When Ni$_{\mathrm{C}}$ in carbon [#227] (charge state +2) is calculated with HSE06 (remark: from a small supercell, whose images affect the defect strongly), the on-site force constant of Ni (in any direction) is 32.4 eV/Å². When a Ga DB (Sb_2O back-bonded) near Al$_{2}$O$_{3}$/GaSb(001) with Ga termination (0.2 Å into the GaSb from interface 1, the upper cation-terminated (001) face of GaSb against Al2O3, total charge +1, reaction: Ga-H + H on an anion → bare Ga + H2) is calculated with HSE06 (remark: one path at one site in one model; the reactants have a lower arrangement; not checked against measurements), the forward barrier is 0.36 eV and the reaction energy (final less initial state) is 0.15 eV. When an O atom (neighbours Zn at 2.18 Å (which has 4 O), In at 2.21 Å (6 O), In at 2.23 Å (5 O), In at 2.28 Å (6 O)) in amorphous In-Zn oxide (In:Zn = 2:1) (defect-free, quenched sample 5, 1 eV broadening, energy scale calibrated to ZnO's measured peak) is calculated with r²SCAN with a full core hole (remark: such values missed their lab check; a learned potential made the glass), the onset of the O K-edge absorption (where the cross-section reaches 0.25 Mb) is 531.17 eV, the centroid of the O K-edge absorption (over 528 to 548 eV) is 538.19 eV, the peak energy of the O K-edge absorption (1st of 3 peaks) is 533.0 eV, the peak energy of the O K-edge absorption (2nd of 3 peaks) is 538.1 eV and the peak energy of the O K-edge absorption (3rd of 3 peaks) is 543.6 eV. When the aqueous oxidation of the Si-Sb bond of Si(OH)3-SbH2 (a cluster model of antimony-doped silicon) by H2O2 (3 further explicit waters, etchant at 1 mol/L, multistep oxidation) is calculated with ωB97M-V/C-PCM//B3LYP-D4 (remark: this method missed its lab check), the Gibbs energy of the reactant complex relative to the separated reactants (25 °C) is 19.0 kJ/mol, the Gibbs energy of the intermediate relative to the separated reactants (adduct, 25 °C) is 71.8 kJ/mol, the Gibbs energy of the second transition state relative to the separated reactants (Sb-O forms, Si-Sb breaks, O-O breaks and H transfer, 25 °C) is 97.8 kJ/mol and the Gibbs energy of the product complex relative to the separated reactants (25 °C) is -413.4 kJ/mol. When the etch step (*Ge)2(*SiCl)SiCl + Cl(g) → (*Ge)(*SiCl)SiCl2 + *Ge• (Cl• breaking the Si-Ge back bond, from the Si side; Ge in place of two of the site's Si neighbours) on Si(100)-(2×1), with one Cl on each dimer atom (1.18 nm² cell) is calculated with HSE06-D3(BJ)//r²SCAN+rVV10 with a ωB97M-V cluster correction (remark: r2SCAN+rVV10 missed its lab check on barriers; semilocal DFT tends to lower or remove radicals' barriers; the saddle covers only part of the step; the saddle may be that of another motion; without the halogen atom's spin-orbit coupling), the transition-state energy (relative to the separated reactants) is -0.06 eV. When the gas-phase reaction between WBr5 and SiF2 yielding the insertion product W(SiBrF2)Br4 is calculated with ωB97X-D3(BJ), the W-Br distance (reacting bond in the first reactant) is 2.39 Å, the W-Br Mayer bond order (reacting bond in the first reactant) is 1.20 and the Hirshfeld charge on the W in the first reactant is 0.39 e. When chlorine substituting for oxygen in amorphous gallium zinc oxide with Ga:Zn = 1:1 (site-averaged) is calculated with DD-PBE0 + transition-state theory with r²SCAN prefactors (remark: a learned potential made the glass; not checked against measurements; a lower hop is often missed; one hop doesn't show how mobile it is), the log10 of the lowest-barrier hop's rate per second (charge +1, Cl moves to another place, at 100 °C) is -7.9, the log10 of the lowest-barrier hop's rate per second (charge +1, Cl moves to another place, at 250 °C) is -1.9 and the log10 of the lowest-barrier hop's rate per second (charge +1, Cl moves to another place, at 400 °C) is 1.5. We ran r²SCAN+rVV10 with HSE06 band edges on interstitial C in rhombohedral Bi2Se3 [R-3m] (in the growth that favours it most, with chemical potentials relative to the elements of 0 eV for C) (remark: a lower state may be missing; not checked against measurements) and found that its formation energy with Fermi level at valence band top (charge +4) is 2.57 eV, its formation energy with Fermi level at valence band top (charge +3) is 2.99 eV, its formation energy with Fermi level at valence band top (charge +2) is 3.41 eV, its formation energy with Fermi level at valence band top (charge +1) is 3.85 eV, its formation energy with Fermi level at valence band top (charge 0) is 4.37 eV and its formation energy with Fermi level at valence band top (charge -1) is 5.23 eV. We ran rev-vdW-DF2 with HSE06 band edges on Li$_{\mathrm{Sb}}$ in rhombohedral antimony tritelluride (Δμ$_{i}$ = 0 for all elements, relative to the elemental phases) (remark: an unsure finite-size correction; not checked against measurements) and found that its formation energy with Fermi level in mid gap is -1.51 eV and its most stable charge with Fermi level in mid gap is -2 e. We ran LAK on r²SCAN geometries on a Ga atom (bonded to 5 O; 3.83 Å from the defect) at an O vacancy (charge +2; the missing O was bonded to 1 In, 2 Ga and 1 Zn; nearest metals Ga at 1.9 Å, Zn at 2.2 Å, In at 2.3 Å, Ga at 2.4 Å and Ga at 3.5 Å) in amorphous InGaZnO_x (In/Ga/Zn molar ratio 1/4/1) (remark: such values missed their lab check; a learned potential made the glass; includes a lasting rearrangement of the glass) and found that its quadrupole coupling C_Q of ⁷¹Ga is 20.2 MHz. When N on O's site in amorphous Ga-Zn oxide (Ga:Zn = 2:1) (at an O site originally bonded to Ga at 1.80 Å, Ga at 1.84 Å, Zn at 2.13 Å, Fermi level at the conduction band minimum, against ½N2 and ½O2) is calculated with DD-PBE0 (remark: a learned potential made the glass; not checked against measurements, and a related check on crystals missed; one site in one model), the formation energy (charge +1) is 6.34 eV and the formation energy (charge -1) is 2.42 eV. We ran harmonic transition-state theory on RPBE//rev-vdW-DF2 on HCOOH* → COOH* + H* on Cp-precovered Ru(0001) (1.9 Cp/nm²) (1.59 nm² surface supercell) and found that its log10 of the forward rate constant in s⁻¹ (200 °C) is 7.6, its log10 of the forward rate constant in s⁻¹ (300 °C) is 8.4, its log10 of the forward rate constant in s⁻¹ (400 °C) is 9.0 and its log10 of the backward rate constant in s⁻¹ (300 °C, per site at unit coverages) is 1.8. We ran r²SCAN+rVV10//rev-vdW-DF2 on SiF$_{4}$* → SiF$_{3}$* + F* on Si-terminated IrSi(011) (b < a < c) with 15.3 Si nm⁻² preadsorbed (1.57 nm² surface supercell) (remark: not checked against measurements; the surface itself rearranges; the layer is metastable) and found that its reaction energy (each species adsorbed separately) is -1.30 eV. We ran r²SCAN ΔSCF on r²SCAN+rVV10 geometries on a C atom (bonded to N and 3 C; one of 2 alike) of intact adsorbed W(NtBu)2(NMe2)2 on bare (111)-oriented copper surface (surface concentration Γ = 0.67 nm⁻²) (remark: its lab check passed, but had no case like this) and found that its core-level C 1s binding energy (from the Fermi level, calibrated to one measured line) is 286.25 eV. We ran r²SCAN ΔSCF on r²SCAN+rVV10 geometries on a C atom (bonded to 3 H and N; one of 3 alike) of intact adsorbed NMe3 on hydroxylated monoclinic ZrO2(-111), with 4.5 bridging OH per nm² (coverage 0.75 per nm²) (remark: its lab check passed, but had no case like this) and found that its core-level C 1s binding energy (from the vacuum level of the adsorbate-free surface, calibrated to one measured line) is 290.27 eV. We ran G₀W₀@r²SCAN + r²SCAN relaxation energies on Pt$_{\mathrm{i}}$ in ordered Hf$_{0.5}$Zr$_{0.5}$O$_{2}$ [#4] (ordered alloy) (remark: a lower state may be missing; spin-orbit coupling matters here, and is left out; less sure for a partly filled d or f shell; a charge may not be stable; the host's gap may be too narrow; the guest may have taken a host atom's site; not converged with the cell's size; not checked against measurements) and found that its transition level above valence band (-2/-3) is 5.22 eV and its transition level above valence band (-3/-4) is 5.19 eV. We ran harmonic transition-state theory on optB88-vdW//rev-vdW-DF2 on the reaction SiH2I2* → SiHI2* + H* on Si/Ti-terminated C54-TiSi2(131) (axes a < b < c) (remark: the same calculation in rev-vdW-DF2 missed its lab check on barriers; it probably has a faster way to split) and found that its log10 of the backward rate constant in s⁻¹ (300 °C, per site at unit coverages) is 5.6 and its log10 of the reaction probability per collision from the gas (300 °C) is 0.0. When Au$_{\mathrm{i}}$ in cubic yttrium(III) oxide (at the energy minimum of the migration path) is calculated with r²SCAN (remark: not checked against measurements), the relaxation volume (charge +1, Fermi level at the valence band top) is 15.6 Å³ and the relaxation volume (charge +1, Fermi level at the conduction band bottom) is 19.9 Å³. We ran HSE06 (partly with r²SCAN force constants) + T-matrix and Boltzmann transport on Pt$_{\mathrm{Ga}}$ in indium gallium zinc oxide [#160] (ordered structure, charge state -1, off-center Pt, free-carrier scattering neglected, defect concentration 1 × 10²⁰ cm⁻³) (remark: the same calculation in r2SCAN missed its lab check on dopants that give free carriers; the defect's scattering is probably a little low; the real, disordered material conducts heat much less well) and found that its mean phonon-defect scattering rate (0.5 THz) is 0.044 ns⁻¹, its mean phonon-defect scattering rate (1 THz) is 0.86 ns⁻¹, its mean phonon-defect scattering rate (1.5 THz) is 6.2 ns⁻¹, its mean phonon-defect scattering rate (2 THz) is 30 ns⁻¹, its mean phonon-defect scattering rate (3 THz) is 74 ns⁻¹ and its mean phonon-defect scattering rate (4 THz) is 89 ns⁻¹. We ran harmonic transition-state theory on r²SCAN+rVV10//rev-vdW-DF2 on CH$_{2}$NH$_{2}$(ads) → CH$_{2}$NH(ads) + H(ads) on NiSi(010) (Ni/Si termination, b < a < c) (remark: the same calculation in rev-vdW-DF2 missed its lab check on barriers) and found that its log10 of the forward rate constant in s⁻¹ (200 °C) is 4.9, its log10 of the forward rate constant in s⁻¹ (300 °C) is 6.3, its log10 of the forward rate constant in s⁻¹ (400 °C) is 7.3 and its log10 of the backward rate constant in s⁻¹ (300 °C, per site at unit coverages) is 2.4. We ran PBEsol on r²SCAN+rVV10 geometries on the short-circuited V/PbZr$_{0.5}$Ti$_{0.5}$O$_{3}$/V heterostructure (tetragonal P4mm film, all layers (001)-oriented) (16 cation planes thick, ending in (Zr,Ti)O2 below and PbO above, ordered alloy, bcc V strained to fit the film, single domain, at the bottom electrode) (remark: the same calculation in r2SCAN+rVV10 missed its lab check; the electrode is strained by up to 5.3%; a band edge is near the Fermi level in r2SCAN+rVV10, so carriers may spill into the film; an interface reacted; carriers spilled into the film in r2SCAN+rVV10, so barriers and fields reflect a pinned band edge, not the interface; includes any change in the interface's bonding) and found that its change in the electron barrier on polarization switching (pointing away from the electrode minus toward it) is 0.38 eV. We ran RPBE on r²SCAN geometries on Cd diffusing by the vacancy mechanism in nickel monoaluminide [#221] (replacing nickel, with a nickel-site vacancy as its partner) (remark: not checked against measurements; an upper bound; activation energies built on it missed their lab check) and found that its migration barrier (in all three dimensions) is 2.41 eV and its top of the highest hop in which the guest moves (above the lowest guest-vacancy pair) is 1.09 eV. When a single interstitial Re atom in a-Ta$_{40}$W$_{35}$Si$_{25}$ (starting positions at the largest voids, after relaxation, mean over sites) is calculated with r²SCAN (remark: a learned potential made the glass), the Bader charge of Re (at rest) is -1.18 e, the Bader volume of Re (at rest) is 19.0 Å³, the magnetic moment of Re (at rest) is 0 μB and the distance from Re to its nearest atom (at rest) is 2.41 Å. When a surface O atom (bonded to Ir, and to Ti of the adsorbate; 0.8 Å above the adsorbate-free surface's top heavy atom) beside intact adsorbed TiBr4 on (111) surface of iridium with 25% of its fcc hollows occupied by oxygen in a 2×2 superstructure (surface concentration Γ = 0.98 nm⁻²) is calculated with r²SCAN+rVV10 (remark: at best metastable, as a reacted form is lower; a bond of the surface opens), the bond length O-Ir is 2.02 Å and the bond length O-Ti (to the adsorbate) is 1.71 Å.